Computed values

AgRhCa2N in P4/mmm, neutral Ag monovacancy (VAg), 30-atom cell
functional: HSE06
mean density of states in a window of roughly ±0.4 eV centred on E_F: 0.323 states/eV per atom